* O vacancy near the interface of amorphous Al2O3 on one-layer WSe2, layer: amorphous Al2O3, distance from interface 1: 5.8 Å, bonded atoms: 4 Al: r2SCAN+rVV10 (remark: one site in one model; shallow levels aren't counted; a lower structure may be missing) lowest-energy charge state throughout the monolayer WSe2 gap 2 e
* interstitial O atom close to the interface of amorphous HfO2 with single-layer WSe2, 0.2 Å into the monolayer WSe2 from interface 1, bonded to 1 Hf + 1 Se at charge 0, bonded to 3 Hf at charge -2: r2SCAN+rVV10 (remark: one site in one model; shallow levels aren't counted; the defect moves or rebonds away from this site; its depth differs with its charge) lowest-energy charge state throughout the monolayer WSe2 gap -2 e